Calculated properties

## half-Heusler MgCuBi [F-43m]
PBE results
density of states within about 0.2 eV of the Fermi energy: 0.196 states/eV per atom
mean Fermi velocity ⟨v$_{F}$⟩: 8.281 10⁵ m/s

## FeCo [#221]
MEAM (force field) results
remark: doubtful: the cells may differ in a second way, such as a distortion that only some of them made, so their differences needn't come from the stated change
ΔE relative to the R$\bar{3}$m configuration: 24.19 meV/atom